Computed values

the reaction HfF2* + H* → HfF* + HF* on Si-terminated HfSi(210) (axes b < c < a) by r²SCAN+rVV10//rev-vdW-DF2 (remark: this method puts whole depositions too far uphill) -> reaction energy at infinite separation of the adsorbed species 2.51 eV
clean (111) surface of aluminum, Al atom (in C2H6Al; bonded to 2 C, and to Al of the surface) of the adsorbed product of the step AlMe3 → AlMe2* + Me*, θ = 0.91 nm⁻² by RPBE ΔSCF on r²SCAN+rVV10 geometries (remark: its lab check passed, but had no case like this; the product may have lower forms) -> Al 2p3/2 binding energy (referenced to the Fermi level, calibrated to one measured line) 72.54 eV, ΔBE(Al 2p3/2) vs. the substrate peak -0.10 eV
wurtzite zinc oxide (P63mc), lithium–magnesium defect pair (LiZn–MgZn), charge 0, spin 1/2, about Cs symmetry, nucleus: Li with 3 O at 1.88 to 1.89 Å, part of the defect, 2.5 Å from the atom with the most spin by HSE06 -> smallest-magnitude principal value of the ⁷Li hyperfine tensor -0.57 MHz, ⁷Li principal hyperfine coupling constant of intermediate magnitude -5.97 MHz, ⁷Li principal hyperfine coupling constant of largest magnitude -6.01 MHz
F-covered Si(100)-p(2×1) with all dimers doubly occupied (one F per dimer Si), C atom (bonded to 3 H and N; C-N 1.47 Å; one of 2 alike) of intact adsorbed Sn(NMe2)4, θ = 0.85 nm⁻² by HSE06 ΔSCF on r²SCAN+rVV10 geometries (remark: its lab check passed, but had no case like this; at best metastable, as a reacted form is lower) -> binding energy E_b of the carbon 1s level with respect to the vacuum level of the surface without adsorbates (calibrated to one measured line) 291.77 eV
m-ZrO2 (001) slab in vacuum (P21/c, 6 cation layers), 2×1 cell with bare faces: 1 Ce substituted for Zr, 54 Å² cell, dopant layer = outermost cation layer by LDA on r²SCAN+rVV10 geometries (remark: not checked against measurements) -> solution energy per cerium atom from fluorite CeO2, releasing monoclinic ZrO2 -0.277 eV per Ce, ΔE_vac(doped) − ΔE_vac(undoped) with ΔE_vac taken as dopant-side face minus far face -0.50 eV
N at the coincidence interface of Cu(111) with N-terminated wurtzite AlN(000-1), 0.72 nm² of interface per solute atom, surface cell ratio 13:9, relative rotation 13.9°, residual AlN strain -2.2% / -2.2% by RPBE (remark: the same calculation in r2SCAN missed its lab check; an idealized interface, with no sites tried inside the AlN; the cell's two interfaces act on each other across the thin layer; the fracture surfaces are metastable; the conductor would break within itself first) -> solute-induced change in the work of separation per solute atom in the Rice-Wang model, solute on the Cu side after fracture (negative = embrittling) -0.26 eV
bilayer of MoSiGeN4 (N-Ge-N-Mo-N-Si-N from the bottom) on MoSiGeN4 (N-Si-N-Mo-N-Ge-N from the bottom) midway between AbBcBbA BcCaCcB and AbBcBbA CaAbAaC stacking, stacking order: bottom → top, anions: uppercase by r²SCAN+rVV10 (remark: not checked against measurements) -> energy relative to AbBcBbA BcCaCcB stacking 15.27 meV per unit cell, interlayer separation measured between the facing planes of atoms 2.942 Å
amorphous Al2O3 with a surface OH concentration of 7.2 × 10¹⁴ cm⁻², etch step *Al + *OH + HI(g) → *Al-I + H2O(g) (HI turning OH into H2O), simulation cell with a 1.11 nm² cross-section parallel to the surface by ωB97M-V//r²SCAN+rVV10 (remark: not checked against measurements; a better way to the gas may need less; a higher saddle may lie on the way; a lower path may exist; one patch of a glass that a learned potential made; other bonds change too; the saddle covers only a later part of the step; the surface is metastable, as it has a lower form) -> overall energy barrier, desorption included (largest energy rise from any state to any later state) 0.60 eV
amorphous As2Se3, reaction Se-Se + H2 → Se-H + H-Se of one molecule with one Se-Se bond, at one 2.37 Å bond picked for a low product, with the attacked Se bonded to 1 Se and 1 As, and the leaving Se to 1 Se and 1 As at an angle of 97° to the bond by r²SCAN+rVV10 (remark: barely checked against measurements; a learned potential made the glass; other bonds change too; probably about 0.2 eV too low, to judge by coupled cluster on molecules) -> ΔE‡ (relative to the separated gas molecule and glass) 1.85 eV, E_a (from the molecule's lowest state next to the bond) 1.64 eV
CaMgSi2O6 in the amorphous state, one H2O molecule, saddle-point configuration at one amorphous cell's bottleneck, nearest atom 1.51 Å from the bottleneck center in the gas-free matrix, minimum penetrant–matrix distance H–O 1.24 Å by r²SCAN+rVV10 (remark: a learned potential made the glass; bonds of the glass change; for the intact gas, which may also react with the glass; the gas reacts beyond the saddle; a lower path may be missing) -> QTAIM charge of the molecule -0.10 e, maximum bond length in the molecule 1.121 Å, maximum atomic displacement of the glass 0.78 Å, deformation energy of the glass 1.53 eV
N vacancy plus F close to the interface between Al2O3 and the (0001) face of Al0.25Ga0.75N, Ga-face Al0.25Ga0.75N(0001)/Al2O3, interface no. 1, 1.5 Å on the Al0.25Ga0.75N side by r2SCAN (remark: one site in one model; not checked against measurements) -> binding energy of F relative to a free F atom (positive if bound), charge state 0 before and after binding 5.53 eV
In-Ga-Zn oxide (amorphous, 2:3:1 metal atomic ratio), O atom (bonded to 1 In and 2 Ga; 3.72 Å from the defect) at interstitial H (charge +1; as a hydroxyl; nearest metals Ga at 2.4 Å, Ga at 2.5 Å, Ga at 3.2 Å, Ga at 3.2 Å and In at 3.5 Å) by r2SCAN (remark: not checked against measurements; a learned potential made the glass; includes a lasting rearrangement of the glass; without the cell's charged background, about 0.2 eV higher per unit of positive charge; with the core hole its sign may differ) -> initial-state O 1s binding energy relative to the average for oxygen in the defect-free film 0.48 eV, defect-induced initial-state shift in the O 1s binding energy of the same atom 0.23 eV
V2AlC (vanadium aluminum carbide) (P63/mmc), vacancy-assisted antimony migration, substitutional on the Al site, paired with V_Al by r2SCAN -> Sb magnetic moment in the lowest-energy configuration 0 Bohr magnetons, defect relaxation volume in the ground state 3.3 Å^3, shortest Sb-V distance in the lowest-energy state 2.68 Å, shortest Sb-Al distance in the lowest-energy state 2.89 Å
a free-standing (010) film of 6 cation layers cut from polar orthorhombic (Pca21) ZrO2, polar axis c, 2×1 cell, bare, doped with 2 N for O and 1 O vacancy per 54 Å² cell, dopants in the middle layers by one-shot HSE06 on r²SCAN+rVV10 orbitals and geometries (remark: not checked against measurements; includes a rearrangement of a face) -> N solution energy E_sol (NH3 as source, H2O as by-product) 2.441 eV per N
fluorinated m-HfO2(-111) slab with 18.3 F atoms per nm² of surface, F atom (bonded to C; F-C 1.31 Å; one of 4 alike) of intact adsorbed hexafluorobutadiene, θ = 0.76 nm⁻² by r²SCAN ΔSCF on r²SCAN+rVV10 geometries (remark: its lab check passed, but had no case like this; the surface is metastable, as it has a lower form) -> binding energy E_b of the fluorine 1s level with respect to the vacuum level of the surface without adsorbates (calibrated to one measured line) 694.22 eV
2H-aluminum nitride, gallium–sulfur defect pair (GaAl–SN), q = +1 by r2SCAN (remark: such values missed their lab check, which had only other elements) -> initial-state Al 2p core-level binding energy shift relative to the pristine crystal, averaged over 2 atoms at 2.8 Å from the defect center (lower value of 2 inequivalent site types at that distance) 0.69 eV, initial-state Al 2p core-level shift (CLS, binding-energy scale) from pristine bulk for one atom in the shell 2.8 Å from the defect center, higher in value of the shell's 2 site classes 0.77 eV, Al 2p XPS binding energy shift from the pristine host (initial-state approximation, one atom 3.0 Å away from the defect center) 0.63 eV, Al 2p XPS binding energy shift from the pristine host (initial-state approximation, one atom 3.2 Å away from the defect center) 0.40 eV, initial-state E_B(defective) − E_B(pristine) for Al 2p, averaged over 2 atoms 3.6 Å from the defect center 0.36 eV, Al 2p XPS binding energy shift from the pristine host (initial-state approximation, one atom 3.8 Å away from the defect center) 0.29 eV